compound	system	functional	remark	result
polar o-phase of Hf0.5Zr0.5O2 (Pca2_1) with Sn substituting 6.25% of the cations and 3.12% of the O sites left vacant without charge compensation	stress-free, one quasi-random Hf15Zr15Sn2O62 cell	GGA-PBEsol	not checked against measurements	arithmetic mean of the Voigt and Reuss bulk moduli 186 GPa; Hill shear modulus, GH 96 GPa
splitting of the silicon model compound Si(SiH3)F2-SiH3 at the Si-Si bond by the H2F3⁻ anion in water	3 further explicit waters, etchant at 1 mol/L, associative path	ωB97M-V/SMD//B3LYP-D4	this method missed its lab check; the change with temperature is unreliable; rough, as its top isn't a saddle	free energy of activation ΔG_act (80 °C, max. rise from reactants or any prior minimum) 70.4 kJ mol⁻¹; log10 of the per-bond transition state theory rate in s⁻¹ at 80 °C in 1 M etchant 2.5
amorphous SiO2 with 4.1 OH per nm²	band of the torsion of OH bonded to Si (mixed with the bend of OH bonded to Si; the higher in wavenumber of 2 such; one mode per cell) at the reacting site after the step O-SiHCl2* + H2O → O-SiHCl(OH)* + HCl (earlier: SiHCl3 binds at O-H and loses Cl as HCl), 1.5 nm² cell	r2SCAN+rVV10	not checked against measurements; one small patch, and a learned potential made the glass; the product may have lower forms	per-cell infrared absorption intensity for light polarized normal to the surface 36 km/mol
amorphous 1:1:4 indium-gallium-zinc oxide	O atom (bonded to 4 Zn; 3.12 Å from the defect) at interstitial H (charge -1; as H on metal; nearest metals Zn at 1.7 Å, Zn at 1.8 Å, Zn at 2.4 Å, Zn at 2.6 Å and Zn at 2.6 Å)	r²SCAN	not checked against measurements; a learned potential made the glass; usually not the lowest form at this charge; without the cell's charged background, about 0.2 eV higher per unit of positive charge; with the core hole its sign may differ	initial-state chemical shift of the O 1s binding energy from its mean in the defect-free film 0.04 eV; O 1s binding energy shift in the initial-state approximation, relative to the same atom without the defect 0.03 eV